Compound & Symmetry & Case & Method & Remark & Substitution energy [eV] \\
\hline
Ca$_2$MgPd$_3$As$_4$ & P-4m2 & platinum at the palladium position (Pt$_{\mathrm{Pd}}$) (4-fold site), 1/12 substitution & DFT-HSE06 & - & 0.09 \\
In$_3$AlSb$_4$ & Cm & tin at the antimony position (Sn$_{\mathrm{Sb}}$) (site 7 of 8), 1/16 substitution & DFT-r2SCAN & - & 0.95 \\
montroydite (mercury oxide) & - & germanium at the mercury position (Ge$_{\mathrm{Hg}}$), 1/16 substitution & rVV10 & - & -1.85 \\
Cd$_3$ZnS$_2$Te$_2$ & Pmm2 & iodine at the tellurium position (I$_{\mathrm{Te}}$) (next to 2 Cd and 2 Zn), 1/8 substitution & PET-OMAD-S+D3(BJ) (machine-learned potential) & - & -0.24 \\
NiAs-type AlP & P63/mmc & Ge substituting for Al, 1 in 36 & DFT-HSE06 & - & 1.58 \\
rhombohedral graphite (C) & R-3m & Li substituting for C, 1 in 50 & PET-OMat-S (machine-learned potential) & doubtful: it includes the strain energy of another functional's geometry & 6.16 \\
Al$_3$PAsSb & C222$_1$ & gallium at the aluminum position (Ga$_{\mathrm{Al}}$) (next to 2 P and 2 Sb), 1/12 substitution & r2SCAN+rVV10 & doubtful: it includes the strain energy of another functional's geometry & 0.26 \\
Zr$_2$Pd$_9$Cu & P4/mmm & titanium at the zirconium position (Ti$_{\mathrm{Zr}}$), 1/4 substitution & DFT-HSE06 & - & 0.98 \\
GeSe2 & I-42d & Te substituting for Se, 1 in 32 & r2SCAN+rVV10 & doubtful: it includes the strain energy of another functional's geometry & 0.51 \\
Sr$_2$Rh$_5$Sb$_4$ & Fmmm & bismuth at the antimony position (Bi$_{\mathrm{Sb}}$), 1/12 substitution & DFT (LDA) & doubtful: it includes the strain energy of another functional's geometry & 0.84 \\
La$_2$Pd$_4$ZnAl$_3$ & C222 & yttrium at the lanthanum position (Y$_{\mathrm{La}}$), 1/8 substitution & DFT-r2SCAN & - & 0.07 \\
A15 Ti$_3$Ir & - & aluminum at the titanium position (Al$_{\mathrm{Ti}}$), 1/24 substitution & DFT-r2SCAN & - & -0.45 \\
Ta$_3$Al$_2$C & P4$_1$32 & silicon at the carbon position (Si$_{\mathrm{C}}$), 1/4 substitution & DFT (LDA) & - & 2.77 \\
KCuS & P6$_3$/mmc & barium at the potassium position (Ba$_{\mathrm{K}}$), 1/8 substitution & DFT-HSE06 & doubtful: it includes the strain energy of another functional's geometry & 0.21 \\
GaAl$_4$P$_4$As & I-4 & tellurium at the phosphorus position (Te$_{\mathrm{P}}$), 1/16 substitution & r2SCAN+D3(BJ)-ATM+SOC & doubtful: it includes the strain energy of another functional's geometry & 1.76 \\
Y$_2$Mn$_3$FeSi$_4$ & P-4m2 & nickel at the iron position (Ni$_{\mathrm{Fe}}$), 1/4 substitution & N12 & doubtful: it includes the strain energy of another functional's geometry & -0.32 \\
RuCo$_2$CuAl$_4$ & C2/m & nickel at the cobalt position (Ni$_{\mathrm{Co}}$), 1/8 substitution & PET-OMat-S (machine-learned potential) & - & -0.05 \\
IrSn & P-3m1 & silicon at the tin position (Si$_{\mathrm{Sn}}$), 1/18 substitution & DFT-PBEsol & - & -0.85 \\
LaMnAl11 & P-1 & Zn substituting for Al (next to 10 Al), 1 in 22 & r2SCAN+rVV10 & - & -0.13 \\
BaSi2 & P6/mmm & Cu substituting for Si, 1 in 24 & DFT-HSE06 & doubtful: the cells may differ in a second way, such as a distortion that only some of them made, so their differences needn't come from the stated change & -1.29 \\
MgCdSe2 & P3m1 & P substituting for Se (site 5 of 6), 1 in 24 & DFT-r2SCAN & - & 3.14 \\
stannite Cu$_2$ZnSiTe$_4$ & I-42m & tin at the silicon position (Sn$_{\mathrm{Si}}$), 1/4 substitution & r2SCAN+rVV10 & - & -0.23 \\
ScAgV$_2$O$_7$ & C2 & tungsten at the vanadium position (W$_{\mathrm{V}}$), 1/6 substitution & DFT-r2SCAN & - & 1.91 \\
HfZrIr$_4$Zn$_2$ & P4/mmm & scandium at the zirconium position (Sc$_{\mathrm{Zr}}$), 1/4 substitution & SOGGA & doubtful: it includes the strain energy of another functional's geometry & 0.01 \\